{"compound": "orthorhombic titanium disilicide", "space_group": "Fddd, No. 70", "system": "Ni impurity, rich limits set by the pure elements or spontaneous vacancies, ignoring other compounds", "method": "PBEsol on r2SCAN geometries", "remark": "the same calculation in r2SCAN missed its lab check", "equilibrium activation energy of diffusion by Si vacancies, from its most stable site (Ti-rich) [eV]": 2.31, "equilibrium activation energy of diffusion by Si vacancies, from its most stable site (Si-rich) [eV]": 4.58}